Calculated properties

When polar orthorhombic (Pca21) ZrO2 with Sc on 6.25% of the cation sites and compensating vacancies on 1.56% of the O sites ((001) film at -3% biaxial strain, one quasi-random Zr30Sc2O63 cell, lowest unconstrained path found for polarization reversal in 32 formula units) is calculated with r2SCAN (remark: not checked against measurements; the path passes a structure below both polar states), the energy barrier for polarization reversal is 22.2 meV per formula unit.

When wurtzite-type AlN with lutetium substituted on 8.33% of the cation sites ((0001) layer, -3% biaxial strain, one quasi-random Al44Lu4N48 structure, lowest polarization-inversion path found with no constraint on the path, 48 formula units) is calculated with r²SCAN+rVV10 (remark: not checked against measurements), the energy barrier for polarization reversal is 83.4 meV per formula unit.

When wurtzite AlN with 4.17% Hf on the cation sublattice and 4.17% C on the anion sublattice (no applied stress, one quasirandom Al46Hf2C2N46 supercell, single-domain homogeneous reversal by way of the h-BN-type structure) is calculated with HSE06 on r²SCAN+rVV10 geometries (remark: not checked against measurements), the energy barrier for polarization reversal is 203.1 meV per formula unit.

We ran LDA on wurtzite-type AlN with dysprosium substituted on 4.17% of the cation sites (0 GPa, one Al46Dy2N48 quasirandom supercell, lowest of the unconstrained ferroelectric switching paths found, 48 formula units) (remark: not checked against measurements) and found that its energy barrier for polarization reversal is 85.7 meV per formula unit.

When the wurtzite polymorph of AlN (biaxially strained (+2%) (0001) film, coherent polarization reversal through the layered hexagonal phase) is calculated with HSE06 on r²SCAN+rVV10 geometries (remark: not checked against measurements), the energy barrier for polarization reversal is 280.7 meV per formula unit.

When Mg and Si co-doped wurtzite AlN (4.17% and 4.17% of cation sites, respectively) (0 GPa, one Al44Mg2Si2N48 quasirandom supercell, lowest of the unconstrained ferroelectric switching paths found, 48 formula units) is calculated with PBEsol (remark: not checked against measurements), the energy barrier for polarization reversal is 89.2 meV per formula unit.

When wurtzite-type AlN with scandium substituted on 8.33% of the cation sites ((0001) layer, +2% biaxial strain, one quasi-random Al44Sc4N48 structure, lowest polarization-inversion path found with no constraint on the path, 48 formula units) is calculated with HSE06 on r²SCAN+rVV10 geometries (remark: not checked against measurements), the energy barrier for polarization reversal is 72.9 meV per formula unit.

When HfO2 (polar orthorhombic, No. 29) doped with Al on 12.5% of cation sites and F on 6.25% of anion sites (stress-free, single Hf28Al4O60F4 special quasirandom structure, collective polarization reversal through the Pbcm intermediate with oxygen crossing the cation planes) is calculated with HSE06 on r²SCAN+rVV10 geometries (remark: not checked against measurements; a more distorted form of the stress-free polar phase is lower), the energy barrier for polarization reversal is 185.2 meV per formula unit.

We ran LDA on the ferroelectric orthorhombic phase of HfO2 with 12.5% Ce on cation sites, the dopants filling neighbouring cation layers perpendicular to [010] one after another (zero stress, Hf28Ce4O64 supercell, homogeneous polarization switching via the tetragonal phase) (remark: not checked against measurements) and found that its energy barrier for polarization reversal is 47.0 meV per formula unit, its ΔE(reversed − initial), same dopant site occupancy is -0.2 meV per formula unit and its P_s along c (ΔP/2) is 49.7 μC cm⁻².

We ran LDA on polar orthorhombic (Pca21) HfO2 with Ba on 3.12% of the cation sites and compensating vacancies on 1.56% of the O sites ((001) film at +1% biaxial strain, one quasi-random Hf31BaO63 cell, uniform polarization reversal with oxygen crossing the cation planes, through Pbcm) (remark: not checked against measurements) and found that its energy barrier for polarization reversal is 156.5 meV per formula unit, its ΔE(reversed − initial), same dopant site occupancy is -0.1 meV per formula unit and its P_s along c (ΔP/2) is 65.2 μC cm⁻².

When polar orthorhombic (Pca21) HfO2 with In on 6.25% of the cation sites and Nb on 6.25% of the cation sites (stress-free, one quasi-random Hf28In2Nb2O64 cell, uniform polarization reversal through the tetragonal structure) is calculated with PBEsol (remark: not checked against measurements; the tetragonal structure is distorted), the energy barrier for polarization reversal is 71.6 meV per formula unit, the ΔE(reversed − initial), same dopant site occupancy is -1.0 meV per formula unit and the P_s along c (ΔP/2) is 54.3 μC cm⁻².

When polar orthorhombic (Pca21) ZrO2 with Ga on 6.25% of the cation sites and F on 3.12% of the anion sites (stress-free, one quasi-random Zr30Ga2O62F2 cell, lowest unconstrained path found for polarization reversal in 32 formula units) is calculated with r²SCAN+rVV10 (remark: not checked against measurements; its saddle is one of uniform reversal), the energy barrier for polarization reversal is 33.8 meV per formula unit.

We ran PBEsol on polar orthorhombic Hf0.5Zr0.5O2 (space group 29) with cation-site Ga at 6.25% and compensating O vacancies on 1.56% of the O sublattice (ε = +2% (biaxial), (111) film, Hf15Zr15Ga2O63 SQS supercell, uniform P reversal, oxygen moving across the cation planes via a Pbcm structure) (remark: not checked against measurements) and found that its energy barrier for polarization reversal is 159.2 meV per formula unit, its ΔE(reversed − initial), same dopant site occupancy is 11.5 meV per formula unit and its P_s along c (ΔP/2) is 74.0 μC cm⁻².

When wurtzite-type Al0.75Sc0.25N with boron substituted on 8.33% of the cation sites ((0001) layer, +1% biaxial strain, one quasi-random Al32Sc12B4N48 structure, lowest polarization-inversion path found with no constraint on the path, 48 formula units) is calculated with PBEsol (remark: not checked against measurements), the energy barrier for polarization reversal is 42.7 meV per formula unit.

We ran r²SCAN+rVV10 on Ga,Ta-codoped polar orthorhombic HfO2 (Pca2₁) with 12.5% Ga and 12.5% Ta on the cation sites (stress-free boundary conditions, one quasirandom Hf24Ga4Ta4O64 simulation cell, whole-cell polarization switching that swaps polar and spacer layers) (remark: not checked against measurements) and found that its energy barrier for polarization reversal is 29.9 meV per formula unit, its ΔE(reversed − initial), same dopant site occupancy is 12.6 meV per formula unit and its P_s along c (ΔP/2) is 44.2 μC cm⁻².

When wurtzite-type Al0.75Sc0.25N with yttrium substituted on 2.08% of the cation sites (no applied stress, one quasirandom Al35Sc12YN48 supercell, single-domain homogeneous reversal by way of the h-BN-type structure) is calculated with r²SCAN+rVV10 (remark: not checked against measurements), the energy barrier for polarization reversal is 122.8 meV per formula unit and the ΔE(reversed − initial), same dopant site occupancy is 8.6 meV per formula unit.